{"formula": "Cr(CO)6 adsorbed at the bare (110) facet of RuAl", "case": "coverage 1.00 per nm², intact", "xc": "r²SCAN+rVV10", "remark": "at best metastable, as a reacted form is lower in r2SCAN+rVV10", "shortest bond from adsorbate Cr to surface Al [Å]": 2.66, "shortest bond from adsorbate C to surface Al [Å]": 2.23, "shortest bond from adsorbate C to surface Ru [Å]": 2.12, "shortest bond from adsorbate O to surface Ru [Å]": 2.17, "largest change in Cr-C bond length on adsorption [Å]": 0.185, "largest change in C-O bond length on adsorption [Å]": 0.093}